DFT results

## ZrP2O6F2, H substituting for F in a sheet, 1 in 6
r²SCAN results
remark: doubtful
VBM depth below vacuum: 7.85 eV

## ordered Mg₀.₅Zn₀.₅Se(100) (Pmn2₁), 8.2 Å film
r²SCAN results
surface energy γ: 0.47 J m-2

## MnFe₂Co (Pmm2)
MEAM (force field) results
remark: without LO-TO splitting
ω_max(Γ): 304 cm⁻¹

## sodium bifluoride (Pnnm), substitutional mercury impurity at the sodium site (Hg(Na)), 1 in 8
SCAN+rVV10 results
net μ_spin per cell: 1 μB
highest spin magnetic moment among all atomic sites: 0.500 μB

## La₃InSn₃(100) (C2/m), 11.4 Å film
EV93 results
work function φ: 2.74 eV

## Y2ScNiCu2Al3 (Amm2), neutral Al interstitial, 36-atom cell
HSE06 results
density of states within about 0.4 eV of the Fermi energy: 0.465 states/eV per atom

## Au₈Sn (I4/mmm)
PBEsol results
atomic volume: 17.6 Å³ per atom

## silica (P2₁2₁2₁), substitutional magnesium impurity at the silicon site (Mg(Si)) (site 2 of 2), 1 in 16
PBEsol results
substitution energy: 6.92 eV

## Co4B6O13 (I-43m), Fe substituting for Co, 1 in 8
HSE06 results
remark: not the ground state
calculated energy of the lowest unoccupied state relative to the highest occupied state: 2.353 eV
net μ_spin per cell: 25 μB
highest spin magnetic moment among all atomic sites: 3.659 μB

## CrPd₂Au₆(001) (C2/m), 18.2 Å film
TM results
remark: not the ground state
work function φ: 5.06 eV

## Ni₂SnSb (Pmmn)
r²SCAN results
density of states within about 0.4 eV of the Fermi energy: 0.470 states/eV per atom

## Ti₄ZnGeC₂ (P6̄m2), substitutional fluorine impurity at the carbon site (F(C)), 1 in 8
r²SCAN results
substitution energy: -1.14 eV